NiRhAs2Se6 (C2) was studied in rev-vdW-DF2 (remark: doubtful: the cell and its end members may not have kept one structure), where its mixing energy relative to NiAsSe3 and RhAsSe3 in the C2/m structure equals 12.96 meV per atom.